Calculated properties

When Ga$_{2}$AlAsTe$_{3}$ [Cm] is calculated with PET-OMat-S (machine-learned potential), the formation energy per atom is -0.35 eV/atom. We ran PET-OMat-S (machine-learned potential) on Sn2Ge6S4Te3Se [Cm] and found that its formation energy per atom is -0.20 eV/atom. When SrCa$_{2}$Ga$_{2}$ [I4/mmm] is calculated with DFT (r2SCAN), the formation energy per atom is -0.34 eV/atom. We ran r²SCAN+D3(BJ) on ScSb$_{3}$Se$_{4}$Te$_{2}$ [Cm] and found that its formation energy per atom is -0.65 eV/atom.